| Crystal | System | Method | Remark | Result |
|---|---|---|---|---|
| H-covered Si(001)-2×1 | reaction Si2H6(g) + H* → SiH3* + SiH4(g) (exchange with a surface group; the molecule's Si atom gives one of its own H atoms to the leaving group, and takes the surface's) at a surface Ge atom next to Si, 2.36 nm² cell | transition-state theory on rev-vdW-DF2//r²SCAN+rVV10 | not checked against measurements; a higher saddle may lie on the way | log10 of the rate constant of crossing the barrier in s⁻¹ (from the adsorbed state, 800 °C) 5.1 |
| non-crystalline SiO₂ carrying 4.1 Si-CH₃ moieties per nm² | etch step (*O)3Si(CH3) + HF(g) + NH3(g) → (*O)3SiF + CH4(g) + NH3(g) (HF replacing CH3, with NH3 as the proton's relay), Si center with bond distances of 1.62, 1.64 and 1.67 Å to O and 1.85 Å to C before reaction, 1.85 Å bond cleaved, 1.45 nm² simulation cell | transition-state theory on r²SCAN+rVV10 | this method missed its lab check on barriers; a lower path may exist; may include the release of crowding strain; one patch of a glass that a learned potential made; one site of one small amorphous model | log10 of the rate constant of crossing the barrier in s⁻¹ (from the adsorbed state, 25 °C) -23.1; log10 of the rate constant of crossing the barrier in s⁻¹ (from the adsorbed state, 250 °C) -8.4; log10 of the rate constant of crossing the barrier in s⁻¹ (from the adsorbed state, 600 °C) -0.6 |
| Cl-covered Si(001)-2×1 | reaction Ge2H6(g) + Cl* → GeH3* + GeH3Cl(g) (exchange with a surface group; the two bonds swap partners) at a surface Si atom, 2.36 nm² cell | transition-state theory on HSE06-D3(BJ)//r²SCAN+rVV10 | not checked against measurements | log10 of the rate constant of crossing the barrier in s⁻¹ (from the adsorbed state, 800 °C) 0.3 |
| W(110) with 3.5 Cl per nm² on its terrace | etch step *WCl3 + *Cl → WCl4(g) (the W is an adatom, and takes Cl from the terrace), 1.13 nm² cell | transition-state theory on RPBE//r²SCAN+rVV10 | not checked against measurements; a higher saddle may lie on the way; the products lie above the transition state | log10 of the rate constant of crossing the barrier in s⁻¹ (25 °C) 1.6; log10 of the rate constant of crossing the barrier in s⁻¹ (250 °C) 6.5; log10 of the rate constant of crossing the barrier in s⁻¹ (600 °C) 9.1 |